low-density amorphous InGaZnO4 (5.24 g/cm³), O atom (bonded to 1 In, 1 Ga and 2 Zn; to 1 In, 1 Ga and 1 Zn without the defect; 3.05 Å from the defect) at an O vacancy (charge 0; the missing O was bonded to 1 In and 2 Zn; nearest metals Zn at 1.6 Å, In at 1.8 Å, Zn at 2.1 Å, Zn at 3.8 Å and In at 4.0 Å); r2SCAN (remark: not checked against measurements; a learned potential made the glass; with the core hole its sign may differ); initial-state chemical shift of the O 1s binding energy from its mean in the defect-free film: 0.10 eV; initial-state contribution to the O 1s binding energy shift, referenced to the same atom with no defect present: 0.26 eV
methylated amorphous SiO2 (a model of SiOCH), with 2.8 Si-CH3 and 1.4 OH per nm², reaction [C4H10O3Si]H* + Ru(EtCp)2 → [C4H10O3Si]Ru(EtCp)* + EtCpH (Ru(EtCp)2 = bis(ethylcyclopentadienyl)ruthenium) at a full inhibitor layer of butyltrihydroxysilane (bound by Si(nBu)(OH)3 → SiC4H11O3* + H*; 2.8 per nm²), 1.45 nm² cell; HSE06-D3(BJ)//r²SCAN+rVV10 (remark: not checked against measurements; one patch of a glass that a learned potential made; the slab may have a lower form); transition-state energy relative to the separated reactants: 1.87 eV; ΔE‡ (from the adsorbed state): 2.69 eV; energy change of reaction from isolated reactants to adsorbed products: 0.90 eV; reaction energy between isolated reactants and isolated products: 2.30 eV